Computed values

Crystal & Space group & System & Functional & Remark & Result \\
\hline
4H-silicon carbide & - & N-O pair ($\mathrm{N_{i}}$–$\mathrm{O_{i}}$), 4H host, defect of charge +1 at the C site having 4 Si atoms 1.89 Å away & r²SCAN & - & q$_{Bader}$(C) for one atom 1.0 Å from the defect center -0.52 e; q$_{Bader}$(Si) for one atom 1.3 Å from the defect center 2.92 e; average net Bader charge of 2 silicon atoms at a distance of 2.5 Å from the defect centre 2.74 e; q$_{Bader}$(C) for one atom 2.5 Å from the defect center -1.55 e; average net Bader charge of 2 carbon atoms at a distance of 2.6 Å from the defect centre -2.77 e; q$_{Bader}$(Si) for one atom 2.7 Å from the defect center 2.85 e \\
amorphous Al$_{2}$O$_{3}$ with 7.2 OH groups/nm² & - & C atom (bonded to 3 H and O; one of 4 alike) of intact adsorbed Hf(OMe)4, adsorbate coverage of 0.90 per nm² & r²SCAN on r²SCAN+rVV10 geometries & one small patch, and a learned potential made the glass; the surface is metastable, as it has a lower form; partly dissociated, with a bond stretched by over 18%; a bond of the surface opens & Bader charge on C in the ground state 0.52 e; q$_{Bader}$(C) with the core hole (hole charge included) -0.55 e; increase in the adsorbate's Bader electron population with the core hole (an overestimate of the charge transfer) 0.15; range of initial-state C 1s core-level shifts among like atoms (max − min) 0.49 eV \\
clean (110) surface of tungsten & - & C atom (in CH3Al; bonded to 3 H and Al) of reacted AlMe3 (split into CH3Al (on W) and 2 × CH3 (on W)), adsorbate coverage of 0.88 per nm² & r²SCAN on r²SCAN+rVV10 geometries & other products may be lower & Bader charge on C in the ground state -0.71 e; q$_{Bader}$(C) with the core hole (hole charge included) -1.37 e; increase in the adsorbate's Bader electron population with the core hole (an overestimate of the charge transfer) 0.92 \\
bare TiN(100) & - & C atom (bonded to 3 H and C) of intact adsorbed BuSH, coverage 0.86 per nm² & r²SCAN on r²SCAN+rVV10 geometries & the hole is probably overscreened in this small cell & q$_{Bader}$(C) with the core hole (hole charge included) -1.18 e; increase in the adsorbate's Bader electron population with the core hole (an overestimate of the charge transfer) 0.58 \\
bare Ru(0001) & - & C atom (bonded to H, 2 C and Ru; one of 5 alike) of intact adsorbed Ru(EtCp)2, coverage 0.99 per nm² & r²SCAN on r²SCAN+rVV10 geometries & at best metastable, as a reacted form is lower; the hole is probably overscreened in this small cell; a charge-transfer final state, so the main line may lie higher & q$_{Bader}$(C) with the core hole (hole charge included) -1.23 e; increase in the adsorbate's Bader electron population with the core hole (an overestimate of the charge transfer) 0.70 \\
amorphous SiO$_{2}$ with a surface Si-CH$_{3}$ density of 4.1 nm⁻² & - & C atom (in a molecule with no bond to the surface; bonded to 3 H and N; one of 4 alike) of intact adsorbed Zr(NEtMe)4, adsorbate coverage of 0.69 per nm² & r²SCAN on r²SCAN+rVV10 geometries & one small patch, and a learned potential made the glass & Bader charge on C in the ground state 0.35 e; q$_{Bader}$(C) with the core hole (hole charge included) -0.76 e; increase in the adsorbate's Bader electron population with the core hole (an overestimate of the charge transfer) 0.04; range of initial-state C 1s core-level shifts among like atoms (max − min) 0.25 eV \\
β-Si$_{3}$N$_{4}$(0001) termination carrying 6.0 NH$_{2}$ + 6.0 NH per nm² & - & C atom (in C10H24MoN3; bonded to 3 H and C; one of 6 alike) of the adsorbed product of the step N-H* + Mo(NtBu)2(NMe2)2 → N-Mo(NtBu)2(NMe2)* + HNMe2, adsorbate coverage of 0.67 per nm² & r²SCAN on r²SCAN+rVV10 geometries & the product may have lower forms & Bader charge on C in the ground state 0.01 e; q$_{Bader}$(C) with the core hole (hole charge included) -1.09 e; increase in the adsorbate's Bader electron population with the core hole (an overestimate of the charge transfer) 0.14; range of initial-state C 1s core-level shifts among like atoms (max − min) 0.22 eV \\
clean (110) surface of molybdenum & - & C atom (bonded to H, 2 C and Co, and to Mo of the surface) of intact adsorbed CoCp2, adsorbate coverage of 0.89 per nm² & r²SCAN on r²SCAN+rVV10 geometries & partly dissociated, with a bond stretched by over 18% & Bader charge on C in the ground state -0.33 e; q$_{Bader}$(C) with the core hole (hole charge included) -1.25 e; increase in the adsorbate's Bader electron population with the core hole (an overestimate of the charge transfer) 0.83 \\
Si(100)-(2×1), with one H on each dimer atom & - & C atom (in C5H13AlO; bonded to 3 H and C; one of 2 alike) of reacted AlMe2(OiPr) (inserted into a surface Si-Si bond), coverage 0.85 per nm² & r²SCAN on r²SCAN+rVV10 geometries & other products may be lower & Bader charge on C in the ground state 0.01 e; q$_{Bader}$(C) with the core hole (hole charge included) -1.13 e; increase in the adsorbate's Bader electron population with the core hole (an overestimate of the charge transfer) 0.12 \\
bare C54-phase TiSi$_{2}$(001) & - & C atom (bonded to H and 2 C) of intact adsorbed pyrrole, adsorbate coverage of 0.64 per nm² & r²SCAN on r²SCAN+rVV10 geometries & the thin slab distorts; the surface is metastable, as it has a lower form & Bader charge on C in the ground state 0.08 e; q$_{Bader}$(C) with the core hole (hole charge included) -1.25 e; increase in the adsorbate's Bader electron population with the core hole (an overestimate of the charge transfer) 0.68 \\
clean (111) surface of iridium & - & C atom (bonded to H and 2 C, and to Ir of the surface; one of 2 alike) of intact adsorbed pyrrole, adsorbate coverage of 0.98 per nm² & r²SCAN on r²SCAN+rVV10 geometries & - & Bader charge on C in the ground state -0.05 e; q$_{Bader}$(C) with the core hole (hole charge included) -1.14 e; increase in the adsorbate's Bader electron population with the core hole (an overestimate of the charge transfer) 0.86 \\
gaseous butanethiol (BuSH) & - & C atom (bonded to 3 H and C), in the isolated-molecule limit & r²SCAN on r²SCAN+rVV10 geometries & - & Bader charge on C in the ground state 0.07 e; q$_{Bader}$(C) with the core hole (hole charge included) -1.08 e \\
bare Cu(111) & - & C atom (bonded to 3 H and C) of intact adsorbed acetic acid, coverage 1.14 per nm² & r²SCAN on r²SCAN+rVV10 geometries & - & Bader charge on C in the ground state -0.03 e \\
added carbon atom in amorphous Ru$_{50}$Ta$_{50}$ & - & in one cell, at the highest saddle of the easiest endless path, with nearby atoms Ru 1.92, Ru 2.05, Ta 2.07, Ta 2.16 Å away & r²SCAN & a learned potential made the glass & Bader charge on C -1.29 e; approximate partial volume of C 7.6 Å³; max. host atom displacement (Ru moves most) 0.71 Å \\
adsorbate-free CoSi$_{2}$(111) cut to expose an intact Si-Co-Si sandwich layer & - & C atom (in CO; bonded to O, and to Co of the surface) of reacted W(CO)6 (split into C5O5W (on Co and Si) and CO (on Co)), adsorbate coverage of 0.91 per nm² & r²SCAN on r²SCAN+rVV10 geometries & other products may be lower & Bader charge on C in the ground state 0.84 e; q$_{Bader}$(C) with the core hole (hole charge included) 0.13 e; increase in the adsorbate's Bader electron population with the core hole (an overestimate of the charge transfer) 1.11 \\
bare NiSi (010) substrate (Pnma axes, b < a, c) & - & C atom (bonded to 2 F, and to 2 Si of the surface) of intact adsorbed CF2, adsorbate coverage of 0.89 per nm² & r²SCAN on r²SCAN+rVV10 geometries & the thin slab distorts; the surface is metastable, as it has a lower form; at best metastable, as a reacted form is lower; a bond of the surface opens & Bader charge on C in the ground state 0.07 e; q$_{Bader}$(C) with the core hole (hole charge included) -0.22 e; increase in the adsorbate's Bader electron population with the core hole (an overestimate of the charge transfer) 0.67 \\
clean RuAl(110) & - & C atom (in C8H10O2Ru; bonded to 2 H, C and Ru; one of 2 alike) of reacted tricarbonyl(2,3-dimethylbutadiene)ruthenium (split into C8H10O2Ru (on Al and Ru) and CO (on Ru)), adsorbate coverage of 1.00 per nm² & r²SCAN on r²SCAN+rVV10 geometries & other products may be lower & Bader charge on C in the ground state -0.10 e; range of initial-state C 1s core-level shifts among like atoms (max − min) 0.24 eV \\
amorphous HfO2 with 6.7 OH per nm² & - & C atom (bonded to O and 2 C) of intact adsorbed hexafluoroacetylacetone (enol), coverage 0.84 per nm² & r²SCAN on r²SCAN+rVV10 geometries & one small patch, and a learned potential made the glass; at best metastable, as a reacted form is lower; a bond of the surface opens & Bader charge on C in the ground state 0.60 e; q$_{Bader}$(C) with the core hole (hole charge included) -0.46 e; increase in the adsorbate's Bader electron population with the core hole (an overestimate of the charge transfer) 0.23 \\
CuAu-I ordered InGaAs2 & P-4m2 & C on As's site next to interstitial H, In and Ga in alternate (001) planes (the real alloy is mostly random), charge 0, atom: C with 1 H at 1.11 Å, 1 Ga at 2.00 Å and 2 In at 2.22 to 2.23 Å, part of the defect & r²SCAN & - & ground-state Bader charge of C -0.90 e \\
gaseous triisopropoxyborane (B(OiPr)3) & - & C atom (bonded to 3 H and C; one of 6 alike), in the isolated-molecule limit & r²SCAN on r²SCAN+rVV10 geometries & - & Bader charge on C in the ground state -0.04 e; q$_{Bader}$(C) with the core hole (hole charge included) -1.10 e \\
Ni$_{2}$Si (dinickel silicide) & Pnma, orthorhombic & one C atom captured by the Ni monovacancy, lowest in energy of the symmetry-distinct Ni sites, C coordination: 3 Ni + 3 Si & r²SCAN & - & Bader charge on C -1.95 e; volume of the C atom's Bader basin 11.2 Å³ \\
clean (111) surface of rhodium & - & C atom (bonded to 3 H and Al) of intact adsorbed AlMe3, adsorbate coverage of 1.01 per nm² & r²SCAN on r²SCAN+rVV10 geometries & - & Bader charge on C in the ground state -0.72 e; q$_{Bader}$(C) with the core hole (hole charge included) -1.36 e; increase in the adsorbate's Bader electron population with the core hole (an overestimate of the charge transfer) 0.53 \\
clean NiAl(110) & - & C atom (in CH3; bonded to 3 H, and to Al and 2 Ni of the surface) of reacted InMe3 (split into C2H6In (on Al and Ni) and CH3 (on Al and Ni)), adsorbate coverage of 1.08 per nm² & r²SCAN on r²SCAN+rVV10 geometries & other products may be lower & Bader charge on C in the ground state -0.65 e; q$_{Bader}$(C) with the core hole (hole charge included) -1.34 e; increase in the adsorbate's Bader electron population with the core hole (an overestimate of the charge transfer) 0.57 \\
clean (111) surface of platinum & - & C atom (in C10H9Ru; bonded to H, 2 C and Ru; one of 9 alike) of the adsorbed product of the step RuCp2 → C10H9Ru* + H* (RuCp2 dissociates at a C-H bond of a ring), adsorbate coverage of 0.94 per nm² & r²SCAN on r²SCAN+rVV10 geometries & the program warned about the relaxation's electronic state; the product may have lower forms; a charge-transfer final state, so the main line may lie higher & q$_{Bader}$(C) with the core hole (hole charge included) -1.23 e; increase in the adsorbate's Bader electron population with the core hole (an overestimate of the charge transfer) 0.69 \\